r2SCAN predicts that hexagonal Bi2ReZr6 (space group P-62m, hexagonal) (remark: the magnetic order is undecided) has a magnetic moment of 0.1 Bohr magnetons per atom.
r2SCAN+rVV10 gives Rb2Cd3SnAs4 (space group Cm) a hyperbolic bandwidth of 0.00 eV, a chroma C* of 6, a perceptual lightness L* of 62, a CIE a* of 2, a yellowness (b*) of -5 and a solar absorptivity of a planar surface of 70 %.